Simulation summary

Crystal & Symmetry & Method & Result \\
\hline
GeMn$_{2}$MoN & P4/mbm & DFT (r2SCAN) & Mo-site V$_{zz}$ -15.5 ×10²¹ V/m²; η$_{Q}$(Mo) 0.00; Mo NQCC (absolute value) 8.22 MHz; highest nuclear quadrupole resonance frequency of molybdenum 2.47 MHz; Mn-site V$_{zz}$ -4.53 ×10²¹ V/m²; η$_{Q}$(Mn) 0.79 \\
LiSr2NTe & P4/mmm & DFT (r2SCAN) & energy spacing of the two uppermost valence bands 0.00 eV \\